Calculated properties

Q: What does DFT (r2SCAN) give for Mn replacing Co at the Σ3 (112)[1-10] symmetrical tilt grain boundary in C1 CoSi2 (most stable site, one solute atom per 1.04 nm²)?
A: The solute-to-nearest-Si distance for the Mn solute is 2.38 angstrom, the Bader charge on the Mn solute atom is 0.04 e, the Hirshfeld magnetic moment of the Mn solute is 2.09 μ_B and the volume of the Voronoi polyhedron around the Mn solute is 13.4 Å^3.

Q: What does DFT (r2SCAN) give for Mn on Al sites at the coincidence-matched interface of Si-terminated 3C-SiC(111) with Al3Sc(111) (most stable site, one solute atom per 1.16 nm², matched at 4:13 surface cells, rotated by 13.9°, SiC strained by 4.1% and 4.1%) (remark: an idealized interface, with no sites tried inside the SiC)?
A: The solute-to-nearest-Si distance for the Mn solute is 2.65 angstrom, the solute-to-nearest-Al distance for the Mn solute is 2.75 angstrom, the solute-to-nearest-C distance for the Mn solute is 2.81 angstrom, the solute-to-nearest-Sc distance for the Mn solute is 2.93 angstrom, the Bader charge on the Mn solute atom is 0.05 e and the Hirshfeld magnetic moment of the Mn solute is 3.71 μ_B.